DFT results

- Ga<sub>6</sub>Al<sub>2</sub>P<sub>5</sub>Sb<sub>3</sub> (R3m, rhombohedral): DFT (PBEsol) formation energy -0.2 eV atom⁻¹
- ordered As<sub>2</sub>S<sub>1.5</sub>Te<sub>1.5</sub>, nanosheet, biaxial strain ε<sub>∥</sub> = +1.5%: DFT (LDA) calculated bandgap energy 0.8 eV